## Cd2SSe [P-4m2], on the lattice of Hg2SSe
DFT (PBEsol) results
hole effective mass (harmonic mean over directions): 0.196 m₀

## 1T-HfSe2 [P-3m1]
DFT (LDA) results
average volume per atom: 23.4 Å3/atom

## C15 ZrV2, +1.2% isotropic strain within the (001) plane
DFT (PBEsol) results
calculated bandgap: 0.00 eV
measured: unstrained ZrV2 (Fd-3m): band gap = 0 eV (a metal, no gap)

## MnFe3 [R-3m]
DFT (r2SCAN) results
DOS within ~0.2 eV of EF: 0.749 states/eV per atom
average Fermi velocity: 3.290 10⁵ m/s
spin polarization near the Fermi level: 40.56 %
largest atomic spin magnetic moment: 2.364 Bohr magnetons

## Hg5ZnSSe5 [Pm]
PW91 results
remark: doubtful: it includes the strain energy of another functional's geometry
formation energy per atom: -0.30 eV per atom

## ordered Hf0.5Zr0.5N [P-6m2]
PET-OMat-S (machine-learned potential) results
average volume per atom: 11.9 Å3/atom

## LiScAs2O7 [C2], uniaxial ε_[100] = +2.4%, ε⊥ = 0
DFT (PBE) results
hole effective mass (harmonic mean over directions): 3.362 m₀

## MgZn5O6 [Cm], -1.6% biaxial strain in the (001) plane
DFT (LDA) results
average volume per atom: 11.4 Å3/atom

## Ga2NP [R3m], at 6 GPa
DFT (PBE) results
DOS within ~0.2 eV of EF: 0.073 states/eV per atom

## Ce2CoAgIn [Pmc21], +2% biaxial strain parallel to (100), zero out-of-plane strain
DFT (PBE) results
DOS within ~0.2 eV of EF: 2.032 states/eV per atom
largest atomic spin magnetic moment: 0.333 Bohr magnetons
strain-induced change in total energy: 7.131 meV per atom
average in-plane stress (tensile positive): 2.608 GPa

## Sn2SiGeSe8 [P-1]
PET-OMAD-S (machine-learned potential) results
average volume per atom: 24.3 Å3/atom

## RuCoNiSi6 [Imm2], at 16 GPa
DFT (LDA) results
DOS within ~0.2 eV of EF: 0.305 states/eV per atom

## Ga2BAl3N6 [P31m]
DFT (PBEsol) results
calculated bandgap: 3.37 eV

## TiRh2CuAl8 [Cmmm], +3% [001] uniaxial strain
DFT (PBE) results
cell length a: 5.421 Å
lattice parameter b: 8.883 Å
unit-cell edge length c: 9.080 Å
volumetric mass density: 4.049 g/cm^3
mean nearest-neighbour distance: 2.609 Å
shortest Rh nearest-neighbour distance: 2.602 Å

## ordered WS1.75Se0.25 [P3m1], uniaxial ε_[11-20] = -3%, ε⊥ = 0
HSE06@PBE results
calculated bandgap: 1.34 eV

## Sc3GaO6 [R3]
DFT (PBEsol) results
volumetric mass density: 4.515 g/cm^3
mean nearest-neighbour distance: 2.006 Å
cell length a: 5.236 Å
unit-cell edge length c: 13.97 Å
⟨d⟩ from the Sc site to its 6 NNs: 2.115 Å